Computed values

- LaIr4B4 in #86: HSE06 average DOS within approximately ±0.4 eV of the Fermi level 0.225 states/eV per atom
- Au2In2SnBi in #160: HISS average DOS within approximately ±0.4 eV of the Fermi level 0.311 states/eV per atom
- Ta6Mo in I4/mmm, V substituting for Ta (site 2 of 3), 1 in 30: r²SCAN average DOS within approximately ±0.4 eV of the Fermi level 1.142 states/eV per atom
- Sc4BiAsSe2 in #10, V_Se⁰ defect (site 2 of 2), 32 atoms/cell: LDA average DOS within approximately ±0.4 eV of the Fermi level 0.514 states/eV per atom
- D022 NbAl3 in I4/mmm, Na substituting for Al (site 2 of 2), 6.67% Na: PBEsol average DOS within approximately ±0.4 eV of the Fermi level 0.369 states/eV per atom
- Y4PtAl3 in Pmm2, Ga substituting for Pt, 1 in 4: r²SCAN average DOS within approximately ±0.4 eV of the Fermi level 0.775 states/eV per atom
- La4Cu2O in I4/mmm, neutral O vacancy, 35-atom cell: r²SCAN+D4 average DOS within approximately ±0.4 eV of the Fermi level 0.846 states/eV per atom
- Hf5Si3 in #193, Fe_Si defect, 8.33% Fe doping: r²SCAN average DOS within approximately ±0.4 eV of the Fermi level 0.512 states/eV per atom, spin polarization around the Fermi energy -0.99 %, total magnetic moment per cell 2.582 μ_B, highest spin moment of any atom 2.515 μ_B
- Sr3ScTi2O9 in #164: r²SCAN+SOC average DOS within approximately ±0.4 eV of the Fermi level 0.417 states/eV per atom
- Pd2AgCuIn in R3m, Au substituting for Ag, 1 in 7: r²SCAN average DOS within approximately ±0.4 eV of the Fermi level 0.458 states/eV per atom
- Ba4SrCa2 in #166, Ta_Ca defect, 12.5% Ta doping: HSE06 average DOS within approximately ±0.4 eV of the Fermi level 1.138 states/eV per atom
- δ-Pd2Al3 in P-3m1, Co substituting for Pd, 1 in 18: HSE06 (remark: doubtful: the average over energy may be far from the value at the Fermi level itself, and can even change the other way) average DOS within approximately ±0.4 eV of the Fermi level 0.204 states/eV per atom
- Cu6ZnGa in #187, H_i⁰ defect, 24 atoms/cell: LDA average DOS within approximately ±0.4 eV of the Fermi level 0.279 states/eV per atom
- TaB in #63, Zr_Ta defect, substituted fraction x = 1/14: r²SCAN average DOS within approximately ±0.4 eV of the Fermi level 0.183 states/eV per atom
- L12 TiAl3, W_Ti defect, 25% W doping: r²SCAN average DOS within approximately ±0.4 eV of the Fermi level 0.584 states/eV per atom
- Ru2Rh9Pt in #123: PBEsol average DOS within approximately ±0.4 eV of the Fermi level 1.213 states/eV per atom